Calculated properties

When the cell's unreacted O-H bonds (4, held in place) around the step O-H* + SiCl4 → O-SiCl3* + HCl on amorphous SiO2 with a surface OH density of 4.1 nm⁻² (1.5 nm² surface cell) is calculated with PBEsol Born charges (remark: not checked against measurements; one small patch, and a learned potential made the glass; the product may have lower forms; rough, from few k-points), the total stretching-mode intensity IIR after the reaction step (surface-normal field) is 38 km/mol.
We ran LAK on r²SCAN geometries on an O atom (neighbours Ga at 1.92 Å (which has 3 O), Zn at 1.93 Å (3 O), Zn at 1.94 Å (4 O), Zn at 2.08 Å (4 O); 2.83 Å from the defect) at an O vacancy (charge 0; the missing O was bonded to 2 Ga and 1 Zn; nearest metals Ga at 1.5 Å, Ga at 1.6 Å, Zn at 1.9 Å, Zn at 3.1 Å and Ga at 3.7 Å) in amorphous InGaZnO4 of low density (5.24 g/cm³) (remark: such values missed their lab check; a learned potential made the glass) and found that its ¹⁷O QCC (C_Q) is 2.52 MHz and its quadrupolar asymmetry is 0.83.
When the gas-phase proton-transfer reaction Ga(C2H5)3 + CH3OH → Ga(C2H5)2(CH3O) + C2H6 is calculated with r²SCAN-D4//ωB97X-D3(BJ), the reaction enthalpy ΔHr (298 K) is -99.9 kJ mol⁻¹.
We ran DD-RSH-CAM on an interstitial Na atom (Na_{i}) in fluorite CaF2 (remark: a lower state may be missing; the carriers may be the host's own; the host's gap may be too wide; this method missed its lab check) and found that its (+1/0) level relative to the valence band maximum is 11.99 eV and its (+1/0) level's depth below the conduction band minimum is 1.35 eV.
When the reaction O-H* + PCl3 → O-PCl2* + HCl on a-HfO2 (6.7 OH/nm²) (surface cell area 1.19 nm²) is calculated with ωB97M-V//r²SCAN+rVV10 (remark: r2SCAN+rVV10 missed its lab check on barriers; one patch of a glass that a learned potential made; other bonds change too), the activation energy from the adsorbed state is 0.72 eV and the transition-state energy relative to the separated reactants is -0.15 eV.
When the band of the bend of SiH bonded to three Si (4 modes per cell) at the reacting site after the step SbH3(g) → SbH2* + H* (at two bonded surface atoms (bare Si and bare Si)) on otherwise H-covered Si(110) (1.3 nm² cell) is calculated with PBEsol (remark: not checked against measurements; the product may have lower forms), the out-of-plane IR intensity per cell is 1.5 km/mol.
When atomic H adsorbed on Rh(111) precovered with 1.9 (EtCp) per nm² (1.57 nm² cell) is calculated with rev-vdW-DF2, the shortest H–Rh bond length between adsorbate and surface is 1.82 Å.
We ran scalar-relativistic Hartree-Fock on an isolated pair of neutral P and La atoms (lowest electronic state found, relative to the separate atoms) (remark: not checked against measurements) and found that its energy relative to the separated atoms at R = 1.2 Å is 77.35 eV, its energy relative to the separated atoms at R = 1.3 Å is 52.01 eV, its energy relative to the separated atoms at R = 1.4 Å is 34.71 eV, its energy relative to the separated atoms at R = 1.5 Å is 22.94 eV, its energy relative to the separated atoms at R = 1.6 Å is 14.72 eV and its energy relative to the separated atoms at R = 1.8 Å is 5.501 eV.
We ran scalar-relativistic Hartree-Fock on the beryllium–sodium neutral-atom pair in isolation (lowest potential curve found, separated-atom asymptote set to zero) (remark: not checked against measurements) and found that its energy relative to the separated atoms at R = 2 Å is 1.555 eV, its energy relative to the separated atoms at R = 2.2 Å is 0.800 eV, its energy relative to the separated atoms at R = 2.4 Å is 0.359 eV and its energy relative to the separated atoms at R = 2.6 Å is 0.119 eV.
We ran harmonic transition-state theory on optB88-vdW//rev-vdW-DF2 on Ir(CH2CHCH2)(ads) → Ir(CH2CHCH)(ads) + H(ads) on IrAl(110) with mixed Al/Ir termination (remark: the same calculation in rev-vdW-DF2 missed its lab check on barriers) and found that its 200 °C forward rate constant, log10(k/s⁻¹) is 4.3, its 300 °C forward rate constant, log10(k/s⁻¹) is 5.8, its 400 °C forward rate constant, log10(k/s⁻¹) is 6.8 and its log10 of the site-normalized backward rate constant in s⁻¹ at unit coverages, 300 °C is 4.9.
When the vacancy–vacancy complex (V_{O}–V_{O}) in monoclinic O2Zr (charge -1, spin 1/2, on the O site with 4 Zr at a mean 2.21 Å and the O site with 4 Zr at a mean 2.21 Å, about Ci symmetry, nucleus: Zr with 5 O at 2.06 to 2.26 Å, with the most spin, mean of 2 alike) is calculated with DD-PBE0 on HSE06 geometries (remark: not checked against measurements; the sign means little, as η is near 1), the quadrupolar coupling constant of ⁹¹Zr is -24.1 MHz.
When a regular Si-O bond near the interface of SiO2 on Si(001) (0.7 Å into the amorphous SiO2 from interface 1, total charge 0, reaction: among the atoms of Si-O + H2, a step that breaks H-H and forms Si-H and O-H) is calculated with HSE06 (remark: one path at one site in one model; a more direct path may be much lower; not checked against measurements), the ETS relative to neutral site + H2(g) is 2.57 eV.
We ran r²SCAN on r²SCAN+rVV10 geometries on the reaction Si-Si + NH3 → Si-NH2 + H-Si of one molecule with one Si-Si bond in a-SiO_x with x = 1.5 (simulation cell: Si44O66) (attack at Si bearing 2 O and 2 Si, leaving Si bearing 2 O and 2 Si at 101°, 105° and 125° to the reacting bond, one 2.42 Å bond chosen for low transition-state energy) (remark: barely checked against measurements; the glass is a bond-switching model; probably about 0.2 eV too low, to judge by coupled cluster on molecules; the search may have missed a lower form) and found that its saddle-point energy (isolated molecule + pristine glass taken as zero) is 2.06 eV.
We ran HSE06-D3(BJ)//r²SCAN+rVV10 on tetrakis(dimethylamido)hafnium adsorbed on a full inhibitor layer of trimethoxy(propyl)silane (bound by Si(nPr)(OMe)3 + H* → SiC5H13O2* + CH4O; 2.0 per nm²) on a-TiO2 (4.1 OH/nm²) (surface cell area 1.46 nm²) (remark: not checked against measurements; one patch of a glass that a learned potential made) and found that its adsorption energy for molecular (undissociated) adsorption, negative if favorable is -0.96 eV.
We ran r²SCAN on interstitial N diffusion in RhSi [Pnma] (N at the maximum of the energy profile for [010] diffusion, neighboring 2 Si) and found that its d_min(N-Si) is 1.67 Å, its separation of the nitrogen atom from the closest ideal N-neighboring silicon lattice site is 1.33 Å and its site-to-site distance d for the N jump is 1.60 Å.
When the reaction [C2H5O]* + Hf(NEtMe)4 → NEtMe* + [C2H5O]Hf(NEtMe)3 (Hf(NEtMe)4 = tetrakis(ethylmethylamido)hafnium) at a full inhibitor layer of ethanol (bound by EtOH → C2H5O* + ½ H2; 5.7 per nm²) on bare Ru(0001) (1.57 nm² cell, gas at 10 Pa) is calculated with transition-state theory on rev-vdW-DF2//r²SCAN+rVV10 (remark: not checked against measurements; an unconfirmed saddle; the separated products may be too high; with estimated vibrations), the lg(r_net / s⁻¹) per site, competing pathways excluded, T = 150 °C is -27.7, the lg(r_net / s⁻¹) per site, competing pathways excluded, T = 250 °C is -23.7 and the lg(r_net / s⁻¹) per site, competing pathways excluded, T = 350 °C is -21.0.
When a W atom (bonded to 5 Se at 2.49 to 2.53 Å and 2 W at 3.09 to 3.11 Å; 2.5 Å from the defect's centre; 3.1 Å into the monolayer WSe2 from the interface) at a Se vacancy (charge 0; 1.6 Å into the monolayer WSe2 from the interface) in a stack of amorphous HfO2 on single-layer WSe2 is calculated with PBEsol ΔSCF on HSE06+D3(BJ) geometries (remark: atoms' shifts narrowly missed their lab check; one small model of the interface), the core-level W 4f binding-energy shift (relative to the mean line inside the monolayer WSe2 without the defect) is 0.07 eV, the initial-state part of the W 4f shift (relative to the mean line inside the monolayer WSe2 without the defect) is 0.13 eV and the final-state (screening) part of the W 4f shift (relative to the mean line inside the monolayer WSe2 without the defect) is -0.06 eV.
When O-O bond scission in adsorbed O2 to give 2 O* on Pt(111) is calculated with optB88-vdW//rev-vdW-DF2 (remark: not checked against measurements), the reaction energy at infinite separation of the adsorbed species is -1.83 eV.
When the intermediate in the aqueous cleavage of the Si-N bond of SiH3-NHSiH3 (a cluster model of hydrogen-rich nitride or polysilazane) by acid hydrolysis with H3O⁺ (3 further explicit waters, etchant at 1 mol/L, associative path; at this point: adduct) is calculated with B3LYP-D4/C-PCM, the interatomic distance r(Si-N) for the bond to the departing group is 2.071 Å, the length of the new Si-O bond is 1.889 Å and the angle θ between the newly formed bond and the bond to the leaving group (LG) is 177 °.
We ran r²SCAN with HSE06 band edges on a Ru-for-Al substitution (Ru_{Al}) in α-Al2O3 (remark: less sure for a partly filled d or f shell; a charge may not be stable; an unsure finite-size correction; the host's gap may be too narrow) and found that its (-1/-5) level relative to the valence band maximum is 7.84 eV and its (-1/-5) level's depth below the conduction band minimum is 0.27 eV.
We ran r²SCAN on an Au-for-In substitution (Au_{In}) in InP (spin magnetic moments of 3 and 2 μB in charge states +1 and 0, respectively) (remark: the spin is unsure; a lower electronic state was found; one charge would lose its carrier to a band; such barriers missed their lab check, and real ones can be far lower) and found that its electron capture barrier from Marcus theory (initial charge state +1) is 1.82 eV, its classical hole-capture energy barrier from the crossing of the configuration-coordinate curves, initial charge 0 is 0.05 eV and its Marcus hole-capture barrier, q = 0 is 0.05 eV.
We ran DD-PBE0 on r²SCAN geometries on an additional molybdenum atom in the amorphous HfSiO4 matrix (defect charge +4, EF at mid-gap, mean over cells (lowest-energy site in each)) (remark: not checked against measurements; a learned potential made the glass) and found that its incorporation energy relative to an isolated Mo atom is -2.74 eV.
When the surface reaction CH3CH2CHC_ads → CH3CHCHC_ads + H_ads on single-crystal Ni(111) is calculated with r²SCAN+rVV10//rev-vdW-DF2 (remark: the same calculation in rev-vdW-DF2 missed its lab check), the ETS − EIS, with the adsorbed reactant as initial state is 0.84 eV.
We ran transition-state theory on r²SCAN+rVV10 on the reaction InMe3 → InMe2* + Me* (InMe3 = trimethylindium) at a full inhibitor layer of aniline (bound by aniline → C6H6N* + ½ H2; 2.6 per nm²) on bare Mo(110) (1.54 nm² cell, gas at 10 Pa) (remark: not checked against measurements; an unconfirmed saddle; the product can fall back, so it assumes a further step that takes 1 s; with estimated vibrations) and found that its lg(r_net / s⁻¹) per site, competing pathways excluded, T = 150 °C is -26.7, its lg(r_net / s⁻¹) per site, competing pathways excluded, T = 250 °C is -24.4 and its lg(r_net / s⁻¹) per site, competing pathways excluded, T = 350 °C is -22.8.